O/Ru(0001) at a coverage of 4.0 atoms/nm², recoil ejection of Ru from the surface, 0 K, 0.76 nm² cell, Ru kicked outward along the normal, 9 Ru-Ru and 1 Ru-O bonds to the surface, 1.13 Å below the topmost atom
functional: DFT (r2SCAN)
mean Ru-Ru bond length between it and the surface before the kick: 2.67 Å
pre-kick Ru-O surface-attachment bond length: 2.00 Å
pre-recoil Bader charge QB of the Ru that receives the kick: 0.23 e
mean partial charge from Bader analysis on the oxygen attached to it before momentum transfer: -0.87 e
mean partial charge from Bader analysis on the ruthenium attached to it before momentum transfer: 0.11 e